Crystal & Symmetry & System & Theory & Remark & Result \\
\hline
bare (001) surface of monoclinic HfO$_2$ & - & surface O atom (bonded to 2 Hf, and to Ga of the adsorbate; level with the adsorbate-free surface's top heavy atom) beside intact adsorbed GaEt3, 0.95 nm⁻² coverage & PBEsol ΔSCF on r2SCAN+rVV10 geometries & its lab check passed, but had no case like this; the surface is metastable, as it has a lower form & core-level O 1s binding energy (from the vacuum level of the adsorbate-free surface, calibrated to one measured line) 535.79 eV; core-level O 1s binding-energy shift (relative to the substrate's own line) -0.39 eV \\
vapor-phase conversion of IrCl(CO)$_3$ and SiCl$_3$ into Ir(CO)$_3$ and SiCl$_4$ by an abstraction mechanism & - & - & transition-state theory with Eckart tunneling on PW6B95-D3(BJ)//ωB97X-D3(BJ) & not checked against measurements; overstated, as the saddle lies below the reactants; strong spin-orbit coupling is left out & log10 of the rate constant in cm³ molecule⁻¹ s⁻¹ (100 °C, high-pressure limit) -9.7; log10 of the rate constant in cm³ molecule⁻¹ s⁻¹ (200 °C, high-pressure limit) -10.3; log10 of the rate constant in cm³ molecule⁻¹ s⁻¹ (300 °C, high-pressure limit) -11.3; log10 of the rate constant in cm³ molecule⁻¹ s⁻¹ (400 °C, high-pressure limit) -11.9 \\
glassy GeS$_2$ & - & one Kr atom, most stable location in one simulation box, center-to-nearest-atom distance in undisturbed glass: 2.97 Å, shortest contact: Kr···S 3.50 Å & r2SCAN+rVV10 & not checked against measurements; a learned potential made the glass & solution energy (from the free gas, negative if bound) -0.07 eV; zero-point correction to the solution energy 0.01 eV \\
amorphous oxide with a metal composition of In:Ga:Zn = 3:2:1 & - & In atom (bonded to 5 O; 2.59 Å from the defect) at an O vacancy (charge +2; the missing O was bonded to 2 In and 1 Ga; nearest metals Ga at 2.3 Å, In at 2.5 Å, In at 2.6 Å, Zn at 2.9 Å and In at 3.1 Å) & LAK on r2SCAN geometries & such values missed their lab check, which had only other elements; a learned potential made the glass; the sign means little, as η is near 1 & quadrupole coupling C_Q of ¹¹⁵In -239 MHz \\
clean Ir(111) & - & band of the antisymmetric Si-C stretch of CH3 bonded to Si (mixed with the rock of CH3 bonded to Si; 2 modes per cell) at the reacting site after the step SiHMe3 → SiMe3* + H*, A$_{cell}$ = 1.0 nm² & PBEsol & such values missed their lab check in r2SCAN+rVV10; the product may have lower forms & harmonic wavenumber (intensity-weighted mean) 648 cm-1 \\
4H-SiC & No. 186 & interstitial Au atom, 4H polytype, charge +2, spin 1/2, about Cs symmetry, nucleus: Si with 4 C at 1.84 to 1.90 Å, 1 Au at 2.31 Å and 5 Si at 2.40 to 2.49 Å, part of the defect, 3.72 Å from the atom with the most spin & DD-PBE0 on HSE06 geometries & the isotropic part lacks core polarization & isotropic ²⁹Si hyperfine coupling a -14.6 MHz; axial ²⁹Si hyperfine coupling b (A∥ = a + 2b) -1.53 MHz \\
α-cristobalite SiO$_2$(101) at a single-silanol coverage of 4.9 groups/nm² & - & etch step (*NH)(*O)2SiF + HCl(g) → (*NH)(*O)SiClF + *OH (HCl breaking the Si-O back bond; NH in place of one of the site's O neighbours), 1.63 nm² slab model & HSE06-D3(BJ)//r2SCAN+rVV10 with a CCSD(T) cluster correction & r2SCAN+rVV10 missed its lab check on barriers & activation barrier (from the adsorbed state) 1.70 eV; transition-state energy (relative to the separated reactants) 1.35 eV; reverse barrier 0.43 eV \\
amorphous Ga-Zn oxide (Ga:Zn = 2:1) & - & O atom (of a hydroxyl; neighbours Ga at 1.91 Å (which has 5 O), Zn at 1.93 Å (4 O); H at 0.984 Å; 0.98 Å from the defect) at interstitial H (charge +1; as a hydroxyl; nearest metals Ga at 2.4 Å, Ga at 2.5 Å, Zn at 2.5 Å, Ga at 2.6 Å and Ga at 3.4 Å), 1 eV broadening, energy scale calibrated to ZnO's measured peak & r2SCAN with a full core hole & not checked against measurements; a learned potential made the glass; includes a lasting rearrangement of the glass & peak cross-section of the O K-edge absorption (1st of 4 peaks) 1.25 Mb; peak cross-section of the O K-edge absorption (2nd of 4 peaks) 0.85 Mb; peak cross-section of the O K-edge absorption (3rd of 4 peaks) 0.76 Mb; peak cross-section of the O K-edge absorption (4th of 4 peaks) 0.47 Mb \\
rearranged form of amorphous Al2O3 with OH & - & recoil ejection of H from the surface, kick along the outward normal to the H atom, which has 1 H-O bond to the surface and is outermost, 1.11 nm² cell at 0 K, one trajectory after a recoil of 6.896 eV & r2SCAN molecular dynamics & a learned potential made the glass & kinetic energy of the H along the normal (at 1.53 fs) 5.39 eV; kinetic energy of the H along the normal (at 3.38 fs) 2.72 eV; kinetic energy of the H along the normal (at 6.3 fs) 0.88 eV; kinetic energy of the H along the normal (at 11.68 fs) 0.26 eV; kinetic energy of the H along the normal (at 19.29 fs) 0.18 eV \\
rutile TiO$_2$ & No. 136 & Al on the Ti site, N↑ − N↓ equivalent to 2 μB at q = +1 and 1 μB at q = 0 & HSE06 + one-dimensional multiphonon theory & the carrier changes its orbital on the way; depends on the cell's size; the host also self-traps holes; from an extrapolated curve; such values missed their lab check badly, and real capture can be far faster & direct multiphonon capture cross-section at 300 K (hole capture at charge 0) 7.9e-17 cm²; direct multiphonon capture cross-section at 150 K (hole capture at charge 0) 2.2e-18 cm²; direct multiphonon capture cross-section at 450 K (hole capture at charge 0) 3.6e-16 cm²; direct multiphonon capture coefficient at 300 K (hole capture at charge 0) 5.7e-10 cm³/s; activation energy of the capture cross-section near 300 K (hole capture at charge 0) 0.11 eV \\
amorphous indium zinc oxide with an atomic In:Zn ratio of 2:1 & - & 24 Zn atoms, defect-free, melt-quenched sample 6 & LAK on r2SCAN geometries & such values missed their lab check; a learned potential made the glass & mean size of the quadrupole coupling C_Q of ⁶⁷Zn (over all) 22.3 MHz; mean size of the quadrupole coupling C_Q of ⁶⁷Zn (over the 19 bonded to 4 O) 21.6 MHz; mean size of the quadrupole coupling C_Q of ⁶⁷Zn (over the 4 bonded to 5 O) 18.6 MHz \\
N_O near the interface of an a-SiO$_2$ layer on a-InGaZnO$_4$ (model #2) & - & 3.5 Å from interface 2 on the amorphous InGaZnO$_4$ side & HSE06 & one site in one model; this method missed its lab check & transition level above valence band of amorphous InGaZnO4 (0/-1) 1.53 eV \\
rock salt Zn0.67Mg0.33O with S on 2.08% of the anion sites & - & zero pressure, one Zn$_{32}$Mg$_{16}$O$_{47}$S SQS & r2SCAN+rVV10 & - & effective coordination number of S 6.0; mean bond length of S 2.287 Å \\
bare WC(0001), ending in W & - & ordered monolayer of the phosphonic acid C10H6F17O3P (R-PO(OH)2 → RPO3H* + ½ H2, R = 1H,1H,2H,2H-perfluorodecyl) & r2SCAN+rVV10 on rev-vdW-DF2 geometries & this kind of calculation missed its lab check & packing density with the lowest energy per molecule (out of 2.28, 2.73 and 3.42) 3.42 molecules/nm² \\
zinc-blende CdTe & - & interstitial H atom adjacent to In on the Cd site, charge 0, C3v symmetry, local vibrational mode: the 3rd highest of 3, mostly of atoms other than the defect's H, 2-fold degenerate & r2SCAN & may lie within the host's longitudinal optical band & share of the mode's kinetic energy (on an In 1.78 Å from the defect's H) 0.45; share of the mode's kinetic energy (on a nearby Te, the highest in share of 3 such) 0.13; share of the mode's kinetic energy (on a nearby Te, the 2nd highest in share of 3 such) 0.12; share of the mode's kinetic energy (on a nearby Te, the 3rd highest in share of 3 such) 0.12 \\
GaSe-like AlSe monolayer supported on a polar α-In$_2$Se$_3$-like Ga$_2$Se$_3$ monolayer & - & 1×1 on 1×1 supercell, polar layer strained to match, its dipole pointing toward the GaSe-type AlSe on its fourfold side & r2SCAN+rVV10 & not checked against measurements & conduction band offset (GaSe-type AlSe's edge minus the polar layer's) -0.346 eV; conduction band edge of GaSe-type AlSe relative to the vacuum below the polar layer -5.179 eV \\